Simulation summary

With HSE06-D3(BJ)//r2SCAN+rVV10, we obtain for the reaction GeH3SiH3(g) → GeH3* + SiH3* (dissociative adsorption) at two neighbouring rebonded atoms at a step's foot (bare Si and bare Si) on otherwise H-saturated Si(001)(2×1) containing rebonded SB steps (4.73 nm² cell) (remark: not checked against measurements) an E_ads before reaction (negative = bound) of -0.65 eV and a reaction energy ΔE, separated reactants → product, at the most favorable site found of -2.96 eV.

Calculations on the reaction AlCl3(g) + H* → AlCl2* + HCl(g) (exchange with a surface group; the molecule's Cl atom bonds to the surface group's H atom, and the rest of the molecule stays on the surface) at a surface Ga atom on H-passivated GaN(0001) (H on three top atoms in four, 1.05 nm² cell) with RPBE//r2SCAN+rVV10 (remark: not checked against measurements) yield an E_ads before reaction (negative = bound) of -0.57 eV, an energy change on going from the separated reactants to the separated products of 0.60 eV, a reaction energy from separated reactants to adsorbed products, before desorption of 0.54 eV and a desorption energy of the gas-phase product of 0.06 eV.

Calculations on the reaction C2H2(g) → C2H2* (addition to dangling bonds; one C atom bonds to the bare site) at a bare C atom at a step's edge on 4H-SiC(0001) with bilayer-height steps and H termination away from the reaction site (a neighbouring C bears H, 2.62 nm² cell) with ωB97M-V//r2SCAN+rVV10 with a CCSD(T) cluster correction (remark: not checked against measurements) yield an E_ads before reaction (negative = bound) of -0.23 eV and a reaction energy relative to the separated reactants of -0.85 eV.

With HSE06-D3(BJ)//r2SCAN+rVV10, we obtain for the reaction Si3H8(g) → SiH(SiH3)2* + H* (dissociative adsorption) at the two atoms of one dimer (bare Ge and bare Ge) on otherwise H-terminated Ge(001)-(2×1) (2.56 nm² cell) (remark: not checked against measurements) an E_ads before reaction (negative = bound) of -0.85 eV and a reaction energy relative to the separated reactants of -2.23 eV.

With r2SCAN+rVV10, we obtain for the etch step (*O)3Si(OH) + HF(g) → (*O)2SiF(OH) + *OH (HF breaking the Si-O back bond) on amorphous SiO2 with 1.4 free OH per nm² (at the Si that starts bonded to O at 1.62, O at 1.64, O at 1.64 and O at 1.66 Å, whose 1.64 Å bond breaks, 1.45 nm² cell) (remark: not checked against measurements; a lower adsorbed state, with the proton already passed, may exist; one patch of a glass that a learned potential made; one site of one small amorphous model; the surface is metastable, as it has a lower form) an adsorption energy E_ads before reaction (negative = exothermic) of -0.65 eV.

With HSE06-D3(BJ)//r2SCAN+rVV10, we obtain for the etch step *In + *OH + HF(g) → *In-F + H2O(g) (HF turning OH into H2O, with its F going to In) on amorphous InGaZnO4 with a surface OH concentration of 6.9 × 10¹⁴ cm⁻² (1.16 nm² cell) (remark: not checked against measurements; one patch of a glass that a learned potential made; the surface is metastable, as it has a lower form) an E_ads before reaction (negative = bound) of -0.94 eV, an energy change of reaction, separated reactants to products after desorption of -0.45 eV, a reaction energy from the separated reactants to the adsorbed products, before desorption of -1.06 eV and a desorption energy of the volatile product of 0.61 eV.

With HSE06-D3(BJ)//r2SCAN+rVV10, we obtain for the reaction GeH4(g) → GeH3* + H* (dissociative adsorption) at the two atoms of one dimer (bare Si and bare Si) on Si0.75Ge0.25(001)-(2×1), clean surface (2.41 nm² cell) (remark: not checked against measurements; one random arrangement of the alloy) an E_ads before reaction (negative = bound) of -0.69 eV and a reaction energy relative to the separated reactants of -2.40 eV.

Calculations on the reaction SnH4(g) + H* → SnH3* + H2(g) (exchange with a surface group; the two bonds swap partners) at a surface Ge atom next to Ge on hydrogen-covered silicon (001) 2×1 surface (2.36 nm² cell) with HSE06-D3(BJ)//r2SCAN+rVV10 (remark: not checked against measurements) yield an E_ads before reaction (negative = bound) of -0.36 eV, an energy change on going from the separated reactants to the separated products of -0.77 eV, a reaction energy from separated reactants to adsorbed products, before desorption of -0.84 eV and a desorption energy of the gas-phase product of 0.06 eV.

With r2SCAN+rVV10, we obtain for the etch step CH3F(g) → CH3 (on 1 O) + F (on 1 Ti) (CH3F breaking its C-F bond) on bare anatase TiO2(101) (1.16 nm² cell) (remark: not checked against measurements) an E_ads before reaction (negative = bound) of -0.66 eV and a reaction energy from the separated reactants to the product of -1.30 eV.

Calculations on the ligand transfer F* + HCl → Cl* + HF, which hands Cl to a top Zn atom (originally bonded to 4 F and 1 O) on fluorinated (10-10) facet of wurtzite-phase ZnO carrying 11.9 F per square nanometre (1.34 nm² cell) with rev-vdW-DF2//r2SCAN+rVV10 (remark: not checked against measurements; the surface is metastable, as it has a lower form) yield an E_ads before reaction (negative = bound) of -0.27 eV, an energy change of reaction, separated reactants to products after desorption of -0.53 eV and a reaction energy from the separated reactants to the adsorbed products, before desorption of -0.40 eV.

With RPBE//r2SCAN+rVV10, we obtain for the reaction N-H* + Hf(NMe2)4 → N-Hf(NMe2)3* + HNMe2 (first ligand exchange) on amorphous Si3N4 with 4.3 NH2 and 4.3 NH per nm² (1.16 nm² cell) (remark: not checked against measurements; a more strongly bound state lies off this path; one patch of a glass that a learned potential made) an E_ads before reaction (negative = bound) of 1.04 eV.

With ωB97M-V//r2SCAN+rVV10, we obtain for the ligand transfer O* + Hacac → O-H* + acac*, which hands acac to a top Mg atom (originally bonded to 5 O) on bare MgO(100) (1.41 nm² cell) (remark: not checked against measurements) an E_ads before reaction (negative = bound) of -0.97 eV and a reaction energy from the separated reactants to the product of -1.46 eV.

Calculations on the reaction H2(g) → H* + H* (dissociative adsorption) at two atoms of one trimer (bare As and bare As) on clean GaAs (111)B substrate with the (2×2) surface structure (1.66 nm² cell) with HSE06-D3(BJ)//r2SCAN+rVV10 (remark: not checked against measurements) yield an E_ads before reaction (negative = bound) of -0.08 eV and a reaction energy relative to the separated reactants of 0.08 eV.

Calculations on the ligand transfer F* + HI → I* + HF, which hands I to a top Zr atom (originally bonded to 5 F and 3 O) on m-ZrO2(-111) fluorinated to 18.0 F per nm² (1.33 nm² cell) with rev-vdW-DF2//r2SCAN+rVV10 (remark: not checked against measurements; the starting site has a lower form; the surface is metastable, as it has a lower form) yield an E_ads before reaction (negative = bound) of -0.29 eV, an energy change of reaction, separated reactants to products after desorption of 0.57 eV, a reaction energy from the separated reactants to the adsorbed products, before desorption of 0.35 eV and a desorption energy of the volatile product of 0.23 eV.